Computed values

BaH₄O₂I₂ in C2/c, Te-on-I substitution, 1 out of 8
functional: AM05
total spin moment per cell: 0.999 μB
max. atomic spin moment ms: 0.385 μB

La2Au3GaAl4 in C222, Lu substituting for La, 1 in 6
functional: hybrid DFT (HSE06)
remark: doubtful: it includes the strain energy of another functional's geometry
substitutional energy: 0.89 eV

AgAl in P21/m
functional: DFT (PBEsol)
density of electronic states g(E) within roughly 0.2 eV on either side of the Fermi level: 0.232 states/eV per atom

epsilon-Ni₃N, O-on-N substitution, 1 out of 6
functional: PBEsol+DMFT
maximum long-time d-shell magnetic moment in the paramagnetic phase: 0.164 μB
largest instantaneous d-shell moment m_inst: 1.073 μB

Mg₂SeS in P-4m2
functional: DFT (PBEsol)
shear modulus (VRH average): 16.47 GPa
Hill-averaged Young's modulus: 44.77 GPa
mixing energy relative to MgSe and MgS in the F-43m structure: 7.051 meV atom⁻¹
Hill-averaged Poisson ratio: 0.359
longitudinal acoustic velocity (polycrystalline average): 5.238 km s⁻¹
transverse sound velocity vt of the polycrystalline aggregate: 2.456 km s⁻¹

SnCrO₂ in P6₃/mmc, Sb-on-Sn substitution, 1 out of 8
functional: rev-vdW-DF2
remark: doubtful: it includes the strain energy of another functional's geometry
substitutional energy: 0.47 eV

Sn₂Ni₂Sr₂N (010) surface in C2/m, 4.2 Å thick film
functional: DFT (r2SCAN)
surface energy σ: 1.00 J/m^2

Ga₃RhSc₄ (110) surface in P4/mmm, 9.3 Å thick film
functional: DFT (r2SCAN)
WF: 3.91 eV

Bi₃Mg₄ in I-43d
functional: DFT (PBEsol)
bulk elastic modulus: 46 GPa

Co₄FeMn₅ (110) surface in P4/mmm, 5.9 Å thick film
functional: DFT (r2SCAN)
mean nearest-neighbour distance: 2.441 angstrom
slab thickness d between the centres of the outermost atoms: 4.223 angstrom
smallest interatomic separation: 2.397 angstrom

NbHfVC₃ in P3m1
functional: DFT (PBEsol)
density of electronic states g(E) within roughly 0.4 eV on either side of the Fermi level: 0.339 states/eV per atom

ZnIrCrTi in F-43m
functional: HSE12
calculated electronic band gap: 0.00 eV